compound; system; functional; remark; result
amorphous In-Zn oxide (In:Zn = 1:3); "Zn atom (bonded to 5 O; to 4 O without the defect; 2.67 Å from the defect) at interstitial H (charge -1; as a hydroxyl; nearest metals Zn at 2.5 Å, Zn at 2.6 Å, Zn at 2.7 Å, Zn at 2.7 Å and Zn at 2.8 Å)"; HSE06 on r2SCAN geometries; "such values missed their lab check; a learned potential made the glass; it may ionize in a larger cell; metals trap two of the electrons, and in HSE06 such forms are almost never as stable as charge +1; includes a lasting rearrangement of the glass"; quadrupole coupling C_Q of ⁶⁷Zn -33.7 MHz
amorphous InZnO_x (In/Zn = 1/2); "Zn atom (bonded to 4 O; 3.57 Å from the defect) at an O vacancy holding one H (charge +1; as H on metal; the missing O was bonded to 1 In and 3 Zn; nearest metals Zn at 1.7 Å, In at 1.9 Å, Zn at 2.2 Å, Zn at 2.7 Å and In at 3.3 Å)"; r2SCAN meta-GGA; "such values missed their lab check; a learned potential made the glass"; "quadrupole coupling C_Q of ⁶⁷Zn -18.4 MHz; field-gradient asymmetry η 0.05"
amorphous InZnO_x (In/Zn = 1/5); "Zn atom (bonded to 5 O; to 4 O without the defect; 3.67 Å from the defect) at interstitial H (charge -1; as a hydroxyl; nearest metals Zn at 2.5 Å, Zn at 2.5 Å, Zn at 2.5 Å, Zn at 2.6 Å and Zn at 3.1 Å)"; r2SCAN meta-GGA; "such values missed their lab check; a learned potential made the glass; it may ionize in a larger cell; metals trap two of the electrons, and in HSE06 such forms are almost never as stable as charge +1; the sign means little, as η is near 1"; "quadrupole coupling C_Q of ⁶⁷Zn 13.0 MHz; field-gradient asymmetry η 0.99"
amorphous In-Ga-Zn oxide (In:Ga:Zn = 1:2:1); "Zn atom (bonded to 4 O; 3.20 Å from the defect) at an O vacancy holding one H (charge +1; as H on metal; the missing O was bonded to 2 Ga and 1 Zn; nearest metals Ga at 1.7 Å, Zn at 2.2 Å, Ga at 2.9 Å, Ga at 3.0 Å and Zn at 3.3 Å)"; LAK on r2SCAN geometries; "such values missed their lab check; a learned potential made the glass; includes a lasting rearrangement of the glass"; quadrupole coupling C_Q of ⁶⁷Zn -29.2 MHz
amorphous In-Ga-Zn oxide (In:Ga:Zn = 3:1:2); "Zn atom (bonded to 5 O; 3.56 Å from the defect) at interstitial H (charge +1; as a hydroxyl; nearest metals In at 2.4 Å, In at 2.4 Å, Ga at 2.4 Å, Zn at 2.6 Å and Zn at 3.2 Å)"; LAK on r2SCAN geometries; "such values missed their lab check; a learned potential made the glass; the sign means little, as η is near 1"; quadrupole coupling C_Q of ⁶⁷Zn -12.6 MHz
amorphous 2:1:3 indium-gallium-zinc oxide; "Zn atom (neighbours O at 1.95, 2.01 and 2.02 Å; H at 1.68 Å; nearest metal Zn at 2.67 Å; 1.68 Å from the defect) at interstitial H (charge -1; as H on metal; nearest metals Zn at 1.7 Å, Zn at 1.9 Å, Zn at 2.5 Å, Zn at 2.8 Å and Zn at 3.1 Å)"; r2SCAN meta-GGA; "such values missed their lab check; a learned potential made the glass; usually not the lowest form at this charge; includes a lasting rearrangement of the glass"; "quadrupole coupling C_Q of ⁶⁷Zn 17.2 MHz; field-gradient asymmetry η 0.54"
amorphous GaZnO_x (Ga/Zn = 1/1); Zn atom (bonded to 4 O at 1.93 to 2.03 Å) (the higher in coupling of 2 such), defect-free, quenched sample 4; r2SCAN meta-GGA; "such values missed their lab check; a learned potential made the glass"; "quadrupole coupling C_Q of ⁶⁷Zn 16.4 MHz; field-gradient asymmetry η 0.63"
amorphous 1:3:2 indium-gallium-zinc oxide; "Zn atom (bonded to 4 O; 3.44 Å from the defect) at an O vacancy holding two H (charge 0; as two H on metals; the missing O was bonded to 2 Ga and 2 Zn; nearest metals Zn at 1.9 Å, Ga at 2.0 Å, Ga at 2.1 Å, Zn at 2.4 Å and Zn at 3.4 Å)"; r2SCAN meta-GGA; "such values missed their lab check; a learned potential made the glass"; "quadrupole coupling C_Q of ⁶⁷Zn 27.2 MHz; field-gradient asymmetry η 0.72"
amorphous 5:1:6 indium-gallium-zinc oxide; "Zn atom (with a share of the trapped electrons; neighbours O at 1.93, 1.95 and 2.40 Å; nearest metal Ga at 2.42 Å; 1.56 Å from the defect) at an O vacancy with one H 2.0 Å away (charge -1; as H on metal; the missing O was bonded to 1 In, 1 Ga and 1 Zn; the metals nearest to the vacant site are Zn at 1.6 Å, Ga at 1.7 Å, In at 2.3 Å, Zn at 3.4 Å and In at 3.4 Å)"; HSE06 on r2SCAN geometries; "such values missed their lab check; a learned potential made the glass; it may ionize in a larger cell; metals trap two of the electrons, and in HSE06 such forms are almost never as stable as charge +1"; "quadrupole coupling C_Q of ⁶⁷Zn 34.3 MHz; field-gradient asymmetry η 0.39"
amorphous 2:1:2 indium-gallium-zinc oxide; Zn atom (bonded to 4 O at 1.88 to 2.03 Å), defect-free, quenched sample 7; HSE06 on r2SCAN geometries; "such values missed their lab check; a learned potential made the glass"; quadrupole coupling C_Q of ⁶⁷Zn 18.8 MHz
amorphous 1:3:6 indium-gallium-zinc oxide; "Zn atom (with a share of the trapped electrons; neighbours O at 1.96, 2.02 and 2.03 Å; nearest metal Zn at 2.40 Å; 1.83 Å from the defect) at an O vacancy holding one H (charge -1; as H on metal; the missing O was bonded to 4 Zn; nearest metals Zn at 1.6 Å, Zn at 1.8 Å, Zn at 1.8 Å, Zn at 2.3 Å and Zn at 3.1 Å)"; LAK on r2SCAN geometries; "such values missed their lab check; a learned potential made the glass; metals trap two of the electrons, and in HSE06 such forms are almost never as stable as charge +1"; "quadrupole coupling C_Q of ⁶⁷Zn 21.8 MHz; field-gradient asymmetry η 0.52"
amorphous 4:1:1 indium-gallium-zinc oxide; "Zn atom (bonded to 4 O; 2.51 Å from the defect) at interstitial H (charge +1; as a hydroxyl; nearest metals Zn at 2.4 Å, Zn at 2.5 Å, In at 2.6 Å, Ga at 2.6 Å and Ga at 2.8 Å)"; r2SCAN meta-GGA; "such values missed their lab check; a learned potential made the glass"; "quadrupole coupling C_Q of ⁶⁷Zn 10.6 MHz; field-gradient asymmetry η 0.86"
amorphous In-Zn oxide (In:Zn = 1:1); "Zn atom (bonded to 4 O; 3.29 Å from the defect) (the lower in coupling of 2 such) at an O vacancy with one H 2.0 Å away (charge -1; as H on metal; the missing O was bonded to 1 In and 3 Zn; the metals nearest to the vacant site are In at 1.6 Å, Zn at 1.9 Å, Zn at 2.1 Å, Zn at 2.6 Å and Zn at 3.3 Å)"; HSE06 on r2SCAN geometries; "such values missed their lab check; a learned potential made the glass; it may ionize in a larger cell; metals trap two of the electrons, and in HSE06 such forms are almost never as stable as charge +1"; quadrupole coupling C_Q of ⁶⁷Zn 18.8 MHz
amorphous GaZnO_x (Ga/Zn = 1/5); "Zn atom (bonded to 4 O; 2.71 Å from the defect) at an O vacancy (charge +2; the missing O was bonded to 5 Zn; nearest metals Zn at 2.3 Å, Zn at 2.3 Å, Zn at 2.4 Å, Zn at 2.6 Å and Zn at 2.7 Å)"; LAK on r2SCAN geometries; "such values missed their lab check; a learned potential made the glass; includes a lasting rearrangement of the glass"; quadrupole coupling C_Q of ⁶⁷Zn 31.5 MHz
amorphous GaZnO_x (Ga/Zn = 2/1); Zn atom (bonded to 4 O at 1.97 to 1.98 Å), defect-free, quenched sample 8; r2SCAN meta-GGA; "such values missed their lab check; a learned potential made the glass"; "quadrupole coupling C_Q of ⁶⁷Zn -9.4 MHz; field-gradient asymmetry η 0.61"
amorphous GaZnO_x (Ga/Zn = 5/1); "Zn atom (bonded to 4 O; 3.82 Å from the defect) at an O vacancy holding two H (charge 0; as two H on metals; the missing O was bonded to 3 Ga; nearest metals Ga at 1.9 Å, Ga at 2.1 Å, Ga at 2.6 Å, Ga at 3.0 Å and Ga at 3.4 Å)"; HSE06 on r2SCAN geometries; "such values missed their lab check; a learned potential made the glass"; quadrupole coupling C_Q of ⁶⁷Zn 39.3 MHz